Task: estimate the r2SCAN+rVV10 with HSE06 band edges result for Fm-3m Cu(111) on F-43m GaP(111)B (remark: this method failed a lab check: a barrier's change between two metals on one substrate).
Answer: electron Schottky barrier 1.33 eV and hole Schottky barrier 0.884 eV
Measurements on Cu on GaP find a Schottky barrier for electrons of 1.2 eV (298 K, chemically prepared surface, photoresponse).

Q: What does r2SCAN with hybrid band edges give for a GaN channel with an amorphous Ge2Sc2O7 dielectric (remark: a learned potential made the glass; this method failed a lab check: barrier for electrons)?
A: The ΔE_c (Ge2Sc2O7 minus GaN) is 1.66 eV.

Q: What does r2SCAN+rVV10 with HSE06 band edges give for the ML WSSe (S side down)/W(110) interface (remark: this method failed a lab check: a barrier's change between two contacts, against spectra)?
A: The electron Schottky barrier is 0.655 eV and the hole Schottky barrier is 1.28 eV.

Task: estimate the r2SCAN+rVV10 with HSE06 band edges result for rock-salt NiO(100) covered by cubic NiAl(110) (remark: this method failed a lab check: a barrier's change between two metals on one substrate).
Answer: electron Schottky barrier 2.54 eV and hole Schottky barrier 2.08 eV

Q: What does r2SCAN+rVV10 with HSE06 band edges give for tetragonal BaTiO3(210) covered by pyrite-type PdAs2(100) (remark: this method failed a lab check: a barrier's change between two metals on one substrate)?
A: The electron Schottky barrier is 0.282 eV and the hole Schottky barrier is 3.00 eV.

Q: What does r2SCAN+rVV10 with HSE06 band edges give for hexagonal Si3N4(10-10) covered by hexagonal Ho(10-11) (remark: this method failed a lab check: a barrier's change between two metals on one substrate; 4f levels left out)?
A: The electron Schottky barrier is 3.12 eV and the hole Schottky barrier is 2.67 eV.

Task: estimate the r2SCAN with HSE06 band edges result for the Tl/AlGaAs2(001) interface (remark: this method failed a lab check: a barrier's change between two contacts on one III–V crystal; this method failed a lab check: a barrier's change between two nitrides or other such compounds on Si or Ge).
Answer: electron Schottky barrier 1.16 eV and hole Schottky barrier 0.574 eV

Q: What does r2SCAN+rVV10 with HSE06 band edges give for Pm-3m AuZn(110) on P21/c La2Si2O7(011) (remark: this method failed a lab check: a barrier's change between two metals on one substrate)?
A: The electron Schottky barrier is 4.13 eV and the hole Schottky barrier is 2.82 eV.

Task: estimate the r2SCAN+rVV10 with HSE06 band edges result for tetragonal PrOI(001) covered by fcc Pb(100), lattice match 2 (remark: this method failed a lab check: a barrier's change between two metals on one substrate; 4f levels left out).
Answer: electron Schottky barrier 1.22 eV and hole Schottky barrier 3.10 eV

Task: estimate the r2SCAN+rVV10 with HSE06 band edges result for rhombohedral KNdTe2(10-14) covered by fcc Au(110) (remark: this method failed a lab check: a barrier's change between two metals on one substrate; 4f levels left out).
Answer: electron Schottky barrier 0.542 eV and hole Schottky barrier 1.05 eV

Task: estimate the r2SCAN+rVV10 with HSE06 band edges result for monoclinic Y2SiO5(11-1) covered by fcc Rh(111) (remark: this method failed a lab check: a barrier's change between two metals on one substrate).
Answer: electron Schottky barrier 2.91 eV and hole Schottky barrier 3.65 eV

Q: What does r2SCAN+rVV10 with HSE06 band edges give for trigonal BaMg2P2(10-11) covered by bcc Nb(110) (remark: this method failed a lab check: a barrier's change between two metals on one substrate)?
A: The electron Schottky barrier is 0.101 eV and the hole Schottky barrier is 1.66 eV.

Q: What does r2SCAN+rVV10 with HSE06 band edges give for cubic C(111) covered by α-Ga(001) (remark: this method failed a lab check: a barrier's change between two metals on one substrate)?
A: The electron Schottky barrier is 3.86 eV.

Task: estimate the r2SCAN with HSE06 band edges result for the V3Ge/Si(001) interface.
Answer: electron Schottky barrier 0.455 eV and hole Schottky barrier 0.664 eV

Q: What does r2SCAN+rVV10 with HSE06 band edges give for I4/mcm W5Si3(110) on F-43m InP(110) (remark: this method failed a lab check: a barrier's change between two metals on one substrate)?
A: The electron Schottky barrier is 0.522 eV and the hole Schottky barrier is 0.859 eV.

Task: estimate the r2SCAN+rVV10 with HSE06 band edges result for cubic In2O3(100) covered by orthorhombic Co2Si(100) (remark: this method failed a lab check: a barrier's change between two metals on one substrate).
Answer: electron Schottky barrier -0.165 eV and hole Schottky barrier 2.77 eV